Calculated properties

* amorphous-phase Nb2O5, reaction Nb-O + CH3OH → Nb-OCH3 + H-O of one molecule with one Nb-O bond, at one Nb–O–Nb linkage of 142°, 1.8 Å breaking bond selected for a low-energy final state, target Nb bonded to 5 O, leaving O to 2 Nb: r²SCAN+rVV10 (remark: this method missed its lab check on reaction energies; a learned potential made the glass; other bonds change too; the search is unsure in glasses with a metal; the attacked bond doesn't fully break) reaction Gibbs energy at 25 °C and 1 bar partial pressure of each gas -0.19 eV, reaction Gibbs energy at 400 °C and 1 bar partial pressure of each gas 0.54 eV, reaction Gibbs energy at 900 °C and 1 bar partial pressure of each gas 1.46 eV
* amorphous ZnSnO3, reaction Zn-O + NH3 → Zn-NH2 + H-O of one molecule with one Zn-O bond, at one 1.91 Å bond picked as typical, with the attacked Zn bonded to 4 O, and the leaving O to 2 Zn and 1 Sn at angles of 103° and 117° to the bond: r²SCAN+rVV10 (remark: this method missed its lab check on reaction energies; a learned potential made the glass; other bonds change too; the search is unsure in glasses with a metal; includes a lasting rearrangement of the glass) reaction Gibbs energy at 25 °C and 1 bar partial pressure of each gas 1.65 eV, reaction Gibbs energy at 400 °C and 1 bar partial pressure of each gas 2.32 eV, reaction Gibbs energy at 900 °C and 1 bar partial pressure of each gas 3.17 eV
* amorphous-phase ZrSiO4, reaction Si-O + NH3 → Si-NH2 + H-O of one molecule with one Si-O bond, for one 1.67 Å Si–O bond chosen for a low-energy transition state, attacked Si bonded to 4 O, leaving O bonded to 1 Si and 2 Zr at 98° and 105° to that bond: r²SCAN+rVV10 (remark: this method missed its lab check on reaction energies; a learned potential made the glass; other bonds change too; the search is unsure in glasses with a metal) reaction Gibbs energy at 25 °C and 1 bar partial pressure of each gas -0.28 eV, reaction Gibbs energy at 400 °C and 1 bar partial pressure of each gas 0.35 eV, reaction Gibbs energy at 900 °C and 1 bar partial pressure of each gas 1.14 eV
* amorphous-phase As2Se3, reaction As-Se + HF → As-F + H-Se of one molecule with one As-Se bond, single typical site: bond length 2.4 Å, As under attack with 3 Se neighbors, departing Se with 2 As neighbors and a bond angle of 100°: r²SCAN+rVV10 (remark: this method missed its lab check on reaction energies; a learned potential made the glass) reaction Gibbs energy at 25 °C and 1 bar partial pressure of each gas 0.78 eV, reaction Gibbs energy at 400 °C and 1 bar partial pressure of each gas 1.29 eV, reaction Gibbs energy at 900 °C and 1 bar partial pressure of each gas 1.94 eV
* amorphous Si30B8O72 (borosilicate glass, 4 B : 15 Si), reaction B-O + HCl → B-Cl + H-O of one molecule with one B-O bond, local environment of one typical 1.36 Å bond: 3 O around the attacked B, 1 B and 1 Si around the departing O, with a 143° bond angle at the latter: r²SCAN+rVV10 (remark: this method missed its lab check on reaction energies; the glass is a bond-switching model) reaction Gibbs energy at 25 °C and 1 bar partial pressure of each gas 1.15 eV, reaction Gibbs energy at 400 °C and 1 bar partial pressure of each gas 1.70 eV, reaction Gibbs energy at 900 °C and 1 bar partial pressure of each gas 2.40 eV
* B/P co-doped amorphous silica (3 B and 2 P per 14 Si, Si28B6P4O75 supercell), reaction Si-O + CH3OH → Si-OCH3 + H-O of one molecule with one Si-O bond, single typical site: bond length 1.62 Å, Si under attack with 4 O neighbors, departing O with 2 Si neighbors and a bond angle of 143°: r²SCAN+rVV10 (remark: this method missed its lab check on reaction energies; the glass is a bond-switching model) reaction Gibbs energy at 25 °C and 1 bar partial pressure of each gas 1.00 eV, reaction Gibbs energy at 400 °C and 1 bar partial pressure of each gas 1.69 eV, reaction Gibbs energy at 900 °C and 1 bar partial pressure of each gas 2.55 eV
* amorphous-phase InGaZnO4, reaction Ga-O + NH3 → Ga-NH2 + H-O of one molecule with one Ga-O bond, at one 2 Å bond between the attacked Ga (bonded to 5 O) and the leaving O (bonded to 2 Ga and 2 In, at 93°, 100° and 121° to the bond), selected for its low transition state: r²SCAN+rVV10 (remark: this method missed its lab check on reaction energies; a learned potential made the glass; other bonds change too; the search is unsure in glasses with a metal; the attacked bond doesn't fully break) reaction Gibbs energy at 25 °C and 1 bar partial pressure of each gas 0.69 eV, reaction Gibbs energy at 400 °C and 1 bar partial pressure of each gas 1.31 eV, reaction Gibbs energy at 900 °C and 1 bar partial pressure of each gas 2.09 eV
* amorphous SiBCN (hydrogen content 8 at.%, cell composition Si28B24N54C8H10), reaction Si-N + CH3OH → Si-OCH3 + H-N of one molecule with one Si-N bond, single typical site: bond length 1.78 Å, Si under attack with 4 N neighbors, departing N with 3 Si neighbors and angles to the bond of 111° and 122°: r²SCAN+rVV10 (remark: this method missed its lab check on reaction energies; the glass is a bond-switching model; this glass's gap and easiest reactions may be those of defects) reaction Gibbs energy at 25 °C and 1 bar partial pressure of each gas 1.16 eV, reaction Gibbs energy at 400 °C and 1 bar partial pressure of each gas 1.91 eV, reaction Gibbs energy at 900 °C and 1 bar partial pressure of each gas 2.88 eV